First-principles data

With HSE06 on r2SCAN geometries, we obtain for a Zn atom (bonded to 4 O; to 5 O without the defect; 2.56 Å from the defect) at an O vacancy holding one H (charge -1; as H on metal; the missing O was bonded to 2 In and 2 Zn; nearest metals Zn at 2.0 Å, In at 2.3 Å, In at 2.4 Å, Ga at 2.5 Å and Zn at 2.6 Å) in amorphous In-Ga-Zn-O (In:Ga:Zn = 3:1:1) (remark: such values missed their lab check; a learned potential made the glass; it may ionize in a larger cell; metals trap two of the electrons, and in HSE06 such forms are almost never as stable as charge +1) a quadrupole coupling C_Q of ⁶⁷Zn of 15.6 MHz. Calculations on one impact of a neutral 15 eV Ar atom on Si(100)-2×1 fully covered by F-Si-Si-F dimers (incident along the normal, on a line that passes 1.31 Å from Si 2.5 Å below the top and 0.63 Å from Si 3.9 Å below the top, slab at 0 K, at the moment of the greatest force on the projectile) with RPBE on r2SCAN geometries (remark: not checked against measurements; one trajectory, not a mean) yield a potential energy (relative to the slab at rest and the projectile far away) of 8.52 eV. Calculations on polar orthorhombic HfO2 (space group 29) with cation-site Fe at 18.8% and compensating O vacancies on 4.69% of the O sublattice (fully relaxed, single Hf26Fe6O61 SQS) with r2SCAN+rVV10 yield a mean Born effective charge of Fe of 3.68 e, a mean Born effective charge of Hf of 5.19 e and a mean Born effective charge of O of -2.58 e. Calculations on a Zn atom (bonded to 5 O; 3.97 Å from the defect) at interstitial H (charge -1; as H on metal; nearest metals Ga at 1.6 Å, Ga at 2.6 Å, In at 2.7 Å, Zn at 2.9 Å and Ga at 3.0 Å) in glassy InGaZnO4 with r²SCAN (remark: such values missed their lab check; a learned potential made the glass; usually not the lowest form at this charge) yield a quadrupole coupling C_Q of ⁶⁷Zn of -24.8 MHz and a field-gradient asymmetry η of 0.51.